First-principles data

Formula & Symmetry & System & Functional & Remark & Mo 3d ΔBE (initial state, defective minus perfect crystal, 2-atom average at 2.5 Å from the defect center) [eV] & Initial-state S 2p core-level binding-energy shift relative to the perfect crystal (single atom 2.5 Å from the defect center, lower value of the 2 inequivalent sites at that distance) [eV] & Mean S 2p BE shift vs. defect-free bulk in the initial-state approximation (2 atoms 2.5 Å from the defect centre, higher-valued of 2 groups at this distance) [eV] & S 2p ΔBE (initial state, defective minus perfect crystal, 2-atom average at 3.3 Å from the defect center) [eV] & S 2p ΔBE (initial state, defective minus perfect crystal, 2-atom average at 3.4 Å from the defect center) [eV] & Mo 3d ΔBE (initial state, defective minus perfect crystal, 2-atom average at 3.4 Å from the defect center) [eV] \\
\hline
molybdenite (MoS$_2$) & P6$_3$/mmc & pair made of a S vacancy defect and a W dopant on a Mo site (Vac$_{\mathrm{S}}$–W$_{\mathrm{Mo}}$), 2H polytype, at the measured lattice, charge 0 & DFT (r2SCAN) & such values missed their lab check, which had only other elements & -0.04 & -0.08 & 0.03 & 0.00 & 0.09 & 0.01 \\